{"compound": "Zr(CH3CH(CH2)CH3)I3 adsorbed on Al-terminated D023-ZrAl3(110)", "method": "rev-vdW-DF2", "longest C-C bond length within the adsorbate [Å]": 1.55, "longest Zr-I bond length within the adsorbate [Å]": 3.02}